Computed values

[r2SCAN+U+rVV10] ZnNiSb2O5 (P1): formation enthalpy = -1.38 eV per atom
[r2SCAN] AlO₄SbSr (P2₁/c): formation enthalpy = -2.63 eV per atom